Formula; Space group; Functional; Result
SrCoRuAs2; I-4m2; r²SCAN; "electrons per atom (filled shells, Co 3d) 8.0; band centre from the Fermi level (filled shells, Co 3d) -1.75 eV; electrons per atom (filled shells, Ru 4d) 7.4; band centre from the Fermi level (filled shells, Ru 4d) -2.97 eV; electrons per atom (filled shells, As 4s) 1.7; band centre from the Fermi level (filled shells, As 4s) -12.03 eV"
C8H6ClN2S2; P21, No. 4; r2SCAN+rVV10; "electrons per atom (filled shells, C 2p) 2.7; band centre from the valence band top (filled shells, C 2p) -5.68 eV; electrons per atom (filled shells, H 1s) 0.7; band centre from the valence band top (filled shells, H 1s) -6.15 eV; electrons per atom (filled shells, N 2p) 3.4; band centre from the valence band top (filled shells, N 2p) -4.39 eV"
W2PdPt3; Pmm2, No. 25; r²SCAN; "electrons per atom (filled shells, W 5d) 4.9; band centre from the Fermi level (filled shells, W 5d) -3.35 eV; electrons per atom (filled shells, Pd 4d) 9.2; band centre from the Fermi level (filled shells, Pd 4d) -3.83 eV; electrons per atom (filled shells, Pt 5d) 8.8; band centre from the Fermi level (filled shells, Pt 5d) -4.28 eV"
Ti5Nb5Sb6; Amm2, No. 38; r²SCAN; "electrons per atom (filled shells, Ti 3d) 3.1; band centre from the Fermi level (filled shells, Ti 3d) -1.85 eV; electrons per atom (filled shells, Nb 4d) 4.4; band centre from the Fermi level (filled shells, Nb 4d) -2.20 eV; electrons per atom (filled shells, Sb 5s) 1.5; band centre from the Fermi level (filled shells, Sb 5s) -10.80 eV"
WNiSi; Pnma, No. 62; r²SCAN; "electrons per atom (filled shells, W 5d) 5.2; band centre from the Fermi level (filled shells, W 5d) -3.39 eV; electrons per atom (filled shells, Ni 3d) 8.9; band centre from the Fermi level (filled shells, Ni 3d) -2.86 eV; electrons per atom (filled shells, Si 3p) 3.0; band centre from the Fermi level (filled shells, Si 3p) -5.00 eV"
TiCoPdZn; P4mm, No. 99; r²SCAN; "electrons per atom (filled shells, Zn 3d) 10; band centre from the Fermi level (filled shells, Zn 3d) -7.46 eV"
Cs2ZrO3; Cmcm, No. 63; r²SCAN; "electrons per atom (filled shells, Cs 5p) 5.9; band centre from the valence band top (filled shells, Cs 5p) -7.26 eV; electrons per atom (filled shells, Zr 4d) 2.0; band centre from the valence band top (filled shells, Zr 4d) -1.90 eV; electrons per atom (filled shells, O 2p) 5.1; band centre from the valence band top (filled shells, O 2p) -1.09 eV"
YPSe; Pnma, No. 62; r²SCAN; "electrons per atom (filled shells, Y 4d) 2.0; electrons per atom (filled shells, P 3p) 3.5; band centre from the valence band top (filled shells, P 3p) -3.45 eV; electrons per atom (filled shells, Se 4p) 4.6; band centre from the valence band top (filled shells, Se 4p) -2.91 eV"
La6IrIn2; P-62m, No. 189; r²SCAN; "electrons per atom (filled shells, La 5d) 2.2; band centre from the Fermi level (filled shells, La 5d) -1.39 eV; electrons per atom (filled shells, La 4f) 0.1; band centre from the Fermi level (filled shells, La 4f) -1.24 eV; electrons per atom (filled shells, Ir 5d) 7.9; band centre from the Fermi level (filled shells, Ir 5d) -2.70 eV"
C5H12N2O; P21/c, No. 14; r2SCAN+rVV10; "electrons per atom (filled shells, C 2p) 2.8; band centre from the valence band top (filled shells, C 2p) -4.64 eV; electrons per atom (filled shells, H 1s) 0.7; band centre from the valence band top (filled shells, H 1s) -5.30 eV; electrons per atom (filled shells, O 2p) 4.8; band centre from the valence band top (filled shells, O 2p) -2.68 eV"
C12H34B12N4; P-1; r2SCAN+rVV10; "electrons per atom (filled shells, N 2p) 3.1; band centre from the valence band top (filled shells, N 2p) -5.78 eV"
CH3NH3SnBr3; Pm, No. 6; r2SCAN+rVV10; "electrons per atom (filled shells, N 2p) 3.6; band centre from the valence band top (filled shells, N 2p) -10.26 eV; electrons per atom (filled shells, H 1s) 0.5; band centre from the valence band top (filled shells, H 1s) -8.15 eV; electrons per atom (filled shells, Sn 5s) 1.9; band centre from the valence band top (filled shells, Sn 5s) -6.30 eV"
CaAg2MgF6; P21/c, No. 14; r²SCAN; "electrons per atom (filled shells, Ag 4d) 10; band centre from the valence band top (filled shells, Ag 4d) -0.55 eV; electrons per atom (filled shells, F 2p) 5.8; band centre from the valence band top (filled shells, F 2p) -3.39 eV"
Ba2HgSb2; Cmc21, No. 36; r2SCAN+rVV10; "electrons per atom (filled shells, Sb 5p) 4.7; band centre from the valence band top (filled shells, Sb 5p) -1.49 eV"
Fe2ZrF8; C2/m; r2SCAN+U; "electrons per atom (filled shells, Fe 3d) 6.1; band centre from the valence band top (filled shells, Fe 3d) -3.30 eV; electrons per atom (filled shells, Zr 4d) 1.5; band centre from the valence band top (filled shells, Zr 4d) -6.38 eV; electrons per atom (filled shells, F 2p) 5.6; band centre from the valence band top (filled shells, F 2p) -5.25 eV"
MnIn2TeO8; Cmmm, No. 65; r2SCAN+U; "electrons per atom (filled shells, Te 5s) 0.7; band centre from the valence band top (filled shells, Te 5s) -9.89 eV; electrons per atom (filled shells, Te 5p) 1.2; band centre from the valence band top (filled shells, Te 5p) -5.80 eV; electrons per atom (filled shells, O 2p) 4.9; band centre from the valence band top (filled shells, O 2p) -2.65 eV"
TiAl3; I4/mmm, No. 139; r²SCAN; "electrons per atom (filled shells, Ti 3d) 3.2; band centre from the Fermi level (filled shells, Ti 3d) -1.63 eV; electrons per atom (filled shells, Al 3p) 2.2; band centre from the Fermi level (filled shells, Al 3p) -3.74 eV"
Sr2Zn3; Cmce, No. 64; r²SCAN; "electrons per atom (filled shells, Zn 3d) 10; band centre from the Fermi level (filled shells, Zn 3d) -7.25 eV"
Sc2NiAg; Fm-3m, No. 225; r²SCAN; "electrons per atom (filled shells, Sc 3d) 1.9; band centre from the Fermi level (filled shells, Sc 3d) -1.87 eV; electrons per atom (filled shells, Ni 3d) 8.9; band centre from the Fermi level (filled shells, Ni 3d) -1.86 eV; electrons per atom (filled shells, Ag 4d) 9.7; band centre from the Fermi level (filled shells, Ag 4d) -5.69 eV"
Na4CmO4; C2/m; r²SCAN; "electrons per atom (filled shells, Cm 6d) 1.5; band centre from the valence band top (filled shells, Cm 6d) -2.84 eV; electrons per atom (filled shells, Cm 5f) 6.9; band centre from the valence band top (filled shells, Cm 5f) -1.77 eV; electrons per atom (filled shells, O 2p) 5.0; band centre from the valence band top (filled shells, O 2p) -2.17 eV"
Ba3Zn8In3; Immm; r²SCAN; "electrons per atom (filled shells, Ba 5p) 6.0; band centre from the Fermi level (filled shells, Ba 5p) -13.64 eV; electrons per atom (filled shells, Zn 3d) 10; band centre from the Fermi level (filled shells, Zn 3d) -7.39 eV; electrons per atom (filled shells, In 5s) 1.5; band centre from the Fermi level (filled shells, In 5s) -5.28 eV"
C18H8Cl2CuI2N2O2; P21/c, No. 14; r2SCAN+rVV10; "electrons per atom (filled shells, C 2p) 2.5; band centre from the valence band top (filled shells, C 2p) -5.70 eV; electrons per atom (filled shells, O 2p) 4.7; band centre from the valence band top (filled shells, O 2p) -4.18 eV; electrons per atom (filled shells, I 5p) 4.9; band centre from the valence band top (filled shells, I 5p) -2.27 eV"
CrMn2B4; Immm, No. 71; r²SCAN; "electrons per atom (filled shells, Cr 3d) 5.1; band centre from the Fermi level (filled shells, Cr 3d) -2.89 eV; electrons per atom (filled shells, Mn 3d) 5.7; band centre from the Fermi level (filled shells, Mn 3d) -2.76 eV; electrons per atom (filled shells, B 2p) 2.6; band centre from the Fermi level (filled shells, B 2p) -5.65 eV"
Cu5Au2Si; I4/mmm; r²SCAN; "electrons per atom (filled shells, Cu 3d) 9.8; band centre from the Fermi level (filled shells, Cu 3d) -3.25 eV; electrons per atom (filled shells, Au 5d) 9.7; band centre from the Fermi level (filled shells, Au 5d) -4.79 eV; electrons per atom (filled shells, Si 3p) 3.5; band centre from the Fermi level (filled shells, Si 3p) -4.48 eV"
Y3RhPt2; Cmmm; r²SCAN; "electrons per atom (filled shells, Y 4d) 2.0; band centre from the Fermi level (filled shells, Y 4d) -2.92 eV; electrons per atom (filled shells, Rh 4d) 8.5; band centre from the Fermi level (filled shells, Rh 4d) -2.34 eV; electrons per atom (filled shells, Pt 5d) 9.0; band centre from the Fermi level (filled shells, Pt 5d) -3.56 eV"
Ba8PdAs2; C2/m; r²SCAN; "electrons per atom (filled shells, Ba 5p) 6.0; band centre from the Fermi level (filled shells, Ba 5p) -14.60 eV; electrons per atom (filled shells, Pd 4d) 9.7; band centre from the Fermi level (filled shells, Pd 4d) -2.98 eV; electrons per atom (filled shells, As 4s) 1.9; band centre from the Fermi level (filled shells, As 4s) -10.04 eV"
CaMnTeO6; P312, No. 149; r2SCAN+U; "electrons per atom (filled shells, Mn 3d) 4.8; band centre from the valence band top (filled shells, Mn 3d) -3.38 eV; electrons per atom (filled shells, Te 5s) 0.7; band centre from the valence band top (filled shells, Te 5s) -8.87 eV; electrons per atom (filled shells, Te 5p) 1.2; band centre from the valence band top (filled shells, Te 5p) -4.99 eV"
Zr3NiAl2N; Fd-3m, No. 227; r²SCAN; "electrons per atom (filled shells, N 2p) 4.0; band centre from the Fermi level (filled shells, N 2p) -4.87 eV"
C2H8N6O2; Pna21, No. 33; r2SCAN+rVV10; "electrons per atom (filled shells, N 2p) 3.7; band centre from the valence band top (filled shells, N 2p) -4.76 eV"
Ni5GaTe2; I4/mmm, No. 139; r2SCAN+rVV10; "electrons per atom (filled shells, Te 5s) 1.9; band centre from the Fermi level (filled shells, Te 5s) -11.94 eV; electrons per atom (filled shells, Te 5p) 4.2; band centre from the Fermi level (filled shells, Te 5p) -3.80 eV"
Ba2Mg6Al; C2/m, No. 12; r²SCAN; "electrons per atom (filled shells, Ba 5p) 6.0; band centre from the Fermi level (filled shells, Ba 5p) -14.03 eV; electrons per atom (filled shells, Al 3p) 3.6; band centre from the Fermi level (filled shells, Al 3p) -1.42 eV"
LaAgAl2; R-3m; r²SCAN; "electrons per atom (filled shells, Al 3p) 2.3; band centre from the Fermi level (filled shells, Al 3p) -2.80 eV"